Compound & Symmetry & Case & Method & Result \\
\hline
RhPtGe & F-43m & - & SCAN & average DOS within approximately ±0.2 eV of the Fermi level 0.343 states/eV per atom; average v$_{F}$ 8.705 10⁵ m/s \\
LaNiO2 & P4/mmm & -0.8% biaxial strain in the (001) plane & r2SCAN & average DOS within approximately ±0.2 eV of the Fermi level 0.126 states/eV per atom; spin polarisation in the vicinity of the Fermi level 58.31 %; maximum site-projected spin moment 0.906 μ_B \\
orthorhombic AgCuSn & Imm2 & - & WC & average DOS within approximately ±0.2 eV of the Fermi level 0.303 states/eV per atom; average v$_{F}$ 10.21 10⁵ m/s; Drude plasma energy ħω_p averaged over directions 7.799 eV; mean ρ$_{0}$ × λ over crystal directions 9.824 10⁻¹⁶ Ω m² \\
orthorhombic AuPd$_{3}$ & Pmm2 & - & HSE06 & average DOS within approximately ±0.2 eV of the Fermi level 0.941 states/eV per atom; average v$_{F}$ 3.380 10⁵ m/s \\